Compound; Space group; Case; Theory; Remark; Result
amorphous Al₂O₃ surface carrying 7.2 × 10¹⁴ OH/cm²; -; band of the O-H stretch of OH bonded to Al and Hf (one mode per cell) at the reacting site after the step O-H* + HfCl4 → O-HfCl3* + HCl, simulation cell of 1.1 nm²; rev-vdW-DF2; "not checked against measurements; one small patch, and a learned potential made the glass; other bonds also changed, which the equation doesn't show; the product may have lower forms"; IR intensity per cell with the field normal to the surface 26 km/mol
a Ga dangling bond (backed by three N) near the interface of SiO2 on the polar faces of GaN; -; 0.7 Å into the GaN from interface 1, the Ga face, (0001), of GaN against SiO2, total charge 0, reaction: Ga• + HCl → Ga-Cl + H; HISS; "one path at one site in one model; the released atom ends up bonded, not free; an end point may not be fully relaxed; not checked against measurements"; FS energy referenced to the separated reactants, neutral dangling bond and gas-phase HCl 1.22 eV
amorphous multicomponent oxide with In, Ga and Zn cations in a mole ratio of 3:1:2; -; "O atom (bonded to 2 In and 1 Ga; 2.97 Å from the defect) at interstitial H (charge -1; as H on metal; nearest metals Zn at 1.7 Å, In at 1.9 Å, In at 2.2 Å, In at 2.8 Å and In at 3.2 Å)"; r2SCAN; "not checked against measurements; a learned potential made the glass; usually not the lowest form at this charge; without the cell's charged background, about 0.2 eV higher per unit of positive charge; with the core hole its sign may differ"; "initial-state O 1s core-level shift (CLS) from the mean O binding energy in the defect-free film 0.04 eV; initial-state chemical shift of the O 1s XPS binding energy from the same atom's defect-free value 0.07 eV"
decomposition of adsorbed Pt(C₂H₅)F₅ to adsorbed PtF₅ and adsorbed C₂H₅ on the Pt(111) surface; -; -; harmonic transition-state theory on rev-vdW-DF2; "this method missed its lab check on barriers; only an estimate, as no saddle converged"; "lg(k_fwd/s⁻¹) at 200 °C -5.4; lg(k_fwd/s⁻¹) at 300 °C -2.3; lg(k_fwd/s⁻¹) at 400 °C -0.1; log10 of the backward rate constant in site⁻¹ s⁻¹ at 300 °C and unit coverages -1.5"
Ti diffusion along the Σ17 (530)[001] symmetric tilt grain boundary in bcc Mo; -; -; RPBE; the same calculation in r2SCAN missed its lab check; "Ea along [001], with any defect formation energy included 2.57 eV; Ea along [35̄0], with any defect formation energy included 2.84 eV"
beryllium oxide; P6₃mc, #186; wurtzite, uniaxial tension along [21̄1̄0], all other stress components relaxed; r2SCAN; past the first instability in r2SCAN; "shortest Be–O bond length at peak stress among bonds present in the unstrained crystal 1.6 angstrom; length of the longest original Be–O bond at the stress maximum 1.90 angstrom"
C dangling bond (backed by three C, a C on a Si site of the top layer) with added O near the interface of SiO2 on the polar faces of 4H-SiC (model 4); -; d = 1.1 Å into 4H-SiC, interface 1: SiO₂/Si-face 4H-SiC(0001); HSE06; "one site in one model; the passivant also bonds to other atoms; the defect moves or rebonds away from this site"; "spin-only total magnetic moment of the supercell, charge state +1 0.00 μB; shortest bond length of the O atom, to C, charge state +1 1.309 angstrom; IAO charge on the oxygen atom (q = +1) -0.33 e"
cleavage of the Si-N bond of Si(NHSiH₃)₂F-NHSiH₃, a silicon nitride model cluster, by H₂O with acetic acid assistance in water; -; 1 M etchant, 3 more waters treated explicitly, associative channel; ωB97M-V/C-PCM//B3LYP-D4; this method missed its lab check; "Gibbs free energy of the reactant complex relative to the separated reactants at 25 °C 30.7 kJ mol⁻¹; G_rel of the 1st TS (forming Si–O bond, 25 °C, zero at separated reactants) 55.8 kJ mol⁻¹; G(first intermediate, adduct) − G(separated reactants) at 25 °C 47.3 kJ mol⁻¹; ΔG‡(TS2, H transfer) measured from the separated reactants at 25 °C 51.1 kJ mol⁻¹; G(INT2, adduct) − G(separated reactants) at 25 °C 38.2 kJ mol⁻¹; free energy of adduct intermediate IM3 with respect to the isolated reactants at 25 °C 19.6 kJ mol⁻¹"
cyclo[CCH₂CH₂CHCHCH₂CH₂CH] on O-covered Rh(211), θ(O) = 15.0 nm⁻²; -; A = 1.07 nm²; rev-vdW-DF2; "this method missed its lab check on clean surfaces; the surface itself rearranges; the search may have missed a lower arrangement of the layer"; "formation energy ΔEf with respect to gaseous CH₄ and H₂ 7.81 eV; ΔE_ads relative to the clean surface (positive = weaker adsorption) 2.01 eV"
amorphous gallium zinc oxide with an atomic Ga:Zn ratio of 5:1; -; "O atom (neighbours Ga at 1.81 Å (which has 3 O), Ga at 1.82 Å (4 O), Zn at 2.05 Å (5 O); 3.06 Å from the defect) at an O vacancy holding one H (charge 0; as H on metal; the missing O was bonded to 2 Ga and 1 Zn; nearest metals Ga at 1.6 Å, Ga at 1.9 Å, Zn at 2.3 Å, Ga at 3.0 Å and Ga at 3.3 Å)"; r2SCAN; "a learned potential made the glass; this form is never the stable one in HSE06"; "s contribution to the local spin moment in the PAW sphere 0.003 electrons; on-site p spin magnetisation within the PAW radius 0.056 electrons"
gas-phase dissociative ionization e⁻ + CrO2Et2 → CrO2Et⁺ + C2H5 + 2 e⁻; -; -; CCSD(T)//ωB97X-D3(BJ); "not checked against measurements; some of this molecule's thresholds have a large triples correction"; thermodynamic threshold (T = 0 K) 10.89 eV
molybdenum monocarbide; P6̄m2, #187; F bound to the C vacancy, F coordinated by 6 Mo and 8 C, vacancy formation energy included, F from HF releasing H₂, removed C referenced to elemental C; r2SCAN; not checked against measurements; "E_sol (no ZPE) 2.06 eV; heat of solution with zero-point correction 2.01 eV"
aqueous cleavage of the Ge-Ge bond of GeH3-GeH3 (a cluster model of germanium) by OH⁻ with N(CH3)4⁺; -; extra explicit H2O: 3, etchant: 1 mol/L, preassociated, pathway: direct, no adduct; ωB97M-V/SMD//B3LYP-D4; this method missed its lab check; "E_elec(RC) rel. to isolated reactants -26.7 kJ mol⁻¹; electronic energy of the first transition state relative to the separated reactants (Ge-O forms, Ge-Ge breaks and H transfer) 32.0 kJ/mol; Eel(INT, bond broken, new group on the center) − Eel(separated reactants) 18.8 kJ mol⁻¹; Eel(product complex) − Eel(separated reactants) -9.8 kJ mol⁻¹"
clean Ir(111) surface; -; "band of the bend of CH bonded to two C and Pt (mixed with the C-C stretch of CH bonded to two C and Pt; the highest in wavenumber of 4 such; one mode per cell) at the reacting site after the step Pt(MeCp)Me3 → C9H15Pt* + H* (Pt(MeCp)Me3 dissociates at a C-H bond of the ring's methyl), simulation cell of 1.0 nm²"; rev-vdW-DF2; "not checked against measurements; the product may have lower forms"; IR intensity per cell with the field normal to the surface 0.0 km/mol
dissociation of adsorbed CoF₂ into adsorbed CoF and F on the Co/Si-terminated CoSi₂(110) surface; -; -; RPBE//rev-vdW-DF2; this method puts whole depositions too far uphill; reaction energy E_rxn, non-interacting separate adsorbates -1.13 eV
freestanding (110)-oriented rutile TiO₂ (P42/mnm) film 6 cation layers thick; -; 2×1 lateral cell (38 Å²), no adsorbates, 1 substitutional Hf at Ti sites, dopants in cation layer 1 from the surface; one-shot HSE06 on r²SCAN+rVV10 orbitals and geometries; "not checked against measurements; the k-mesh can miss a band edge"; "ionization energy of the surface near the dopants 8.54 eV; ionization potential on the side away from the dopants 8.33 eV"
the reaction SiHCl3* → SiHCl2* + Cl* on Ni/Si-terminated NiSi(111) precovered with 0.6 iPr-dad per nm²; -; 1.54 nm² cell, iPr-dad: 1,4-diisopropyl-1,4-diazabutadiene; r²SCAN+rVV10//rev-vdW-DF2; "the same calculation in rev-vdW-DF2 missed its lab check on clean surfaces' barriers; the path may rise further; any barrier to entering the layer is left out; only an estimate, as no saddle converged"; transition-state level on the energy profile, with the gas-phase reactant as zero -0.29 eV
the product complex of the gas-phase ligand exchange SiBr2(CH3)2 + Al(CH3)3 → SiBr(CH3)3 + Al(CH3)2Br; -; singlet; ωB97M-V//ωB97X-D3(BJ); not checked against measurements; 298 K enthalpy referenced to the isolated reactants -127.8 kJ mol⁻¹
gaseous GaC12H33OSi3 in the saturated vapor over solid Ga2(C4H11OSi)2(CH2SiMe3)4 (C4H11OSi has SMILES C[Si](C)(C)C[O-], CH2SiMe3 has SMILES C[Si](C)(C)[CH2-]); -; molecular crystal, space group P1̄, Z = 2 in the primitive cell; PBE0-D4//rev-vdW-DF2; "the same calculation in rev-vdW-DF2 missed its lab check on differences between like compounds; melting and decomposition are ignored; this method overstates metal-organics' vapor pressures, on average over tenfold"; mole fraction x at the 1 Torr vapor-pressure temperature 8.2e-05
hydroxylated monoclinic HfO2(001), with 7.6 bridging OH per nm², then modified (OH replaced by Cl: 5.7 per nm²); -; recoil ejection of HfCl from the surface, collective outward surface-normal recoil of 13.77 eV on HfCl with its co-shared ligands, 4 Hf-O, 1 Hf-Cl and 1 Cl-Hf substrate bonds, Hf 2.52 Å below the highest atom, 1.06 nm² cell, 0 K, one trajectory; r²SCAN molecular dynamics; may be off, as the trajectory didn't conserve energy well; "increase in potential energy at t = 247.3 fs 9.90 eV; increase in potential energy at t = 414.84 fs 10.08 eV; increase in potential energy at t = 575.34 fs 10.00 eV"
antipolar orthorhombic (Pbca) ZrO₂ doped with 6.25 cat.% Sn; -; epitaxially strained to the (111) plane of the polar phase at 0% biaxial strain, in its own lowest-energy orientation, single Zr₃₀Sn₂O₆₄ SQS; LDA; not checked against measurements; "shortest axis of the pseudocubic unit cell 4.996 angstrom; intermediate pseudocubic lattice constant 5.033 angstrom; longest pseudocubic axis 5.212 angstrom"
acetic acid adsorbed on amorphous Si3N4 with 4.3 F and 4.3 NH per nm²; -; coverage 0.86 per nm², intact; r²SCAN+rVV10; "one small patch, and a learned potential made the glass; the surface is metastable, as it has a lower form; at best metastable, as a reacted form is lower in r2SCAN+rVV10"; "min. d(H···N), H-bond with the adsorbed molecule's O-H as the donor 1.96 angstrom; largest change in d(C–O) from the free to the adsorbed molecule -0.029 angstrom; largest change in d(O–H) from the free to the adsorbed molecule 0.020 angstrom; largest change in d(C–H) from the free to the adsorbed molecule 0.008 angstrom"
aqueous cleavage of the Si-Si bond of SiH(OH)-SiH2 in the ring SiH(OH)(SiH2)5 (a cluster model of amorphous silicon) by water; -; microsolvated by 3 additional waters, in pure water, direct adduct-free channel; LC-ωPBE-D3(BJ)/SMD//B3LYP-D4; this method missed its lab check; "Gibbs free energy of the reactant complex relative to the separated reactants at 25 °C 11.2 kJ mol⁻¹; G_rel of TS1 (Si-O formation, Si-Si scission, H transfer, T = 25 °C, isolated reactants as zero) 106.7 kJ mol⁻¹; Gibbs energy with respect to the infinitely separated reactants of the intermediate with the bond cleaved and a new group attached to the centre at 25 °C 92.9 kJ mol⁻¹; free energy of the second transition state (2 hydrogen transfers) with respect to the isolated reactants at 25 °C 90.3 kJ mol⁻¹; ΔG of the product complex vs. separated reactants (25 °C) -64.7 kJ mol⁻¹"
amorphous indium zinc oxide with an atomic In:Zn ratio of 5:1; -; "O atom (bonded to 3 In; 3.42 Å from the defect) at interstitial H (charge +1; as a hydroxyl; nearest metals In at 2.6 Å, In at 2.7 Å, In at 2.8 Å, In at 2.9 Å and In at 3.1 Å)"; r2SCAN; "not checked against measurements; a learned potential made the glass; without the cell's charged background, about 0.2 eV higher per unit of positive charge; with the core hole its sign may differ"; "initial-state O 1s core-level shift (CLS) from the mean O binding energy in the defect-free film 0.07 eV; initial-state chemical shift of the O 1s XPS binding energy from the same atom's defect-free value 0.20 eV"